First-principles data

zinc-blende SiC (3C, F-43m) with 3.12% O substitution on the Si sublattice (1.5×10²¹ dopants/cm³), periodically arranged neutral dopants, cell fixed to the undoped r2SCAN one, site point group mm2, spin-orbit interaction omitted by DFT (r2SCAN) (remark: not checked against measurements) => share of the conduction band edge on O 1.7 %, spin splitting of the conduction band edge (minority minus majority) -0.025 eV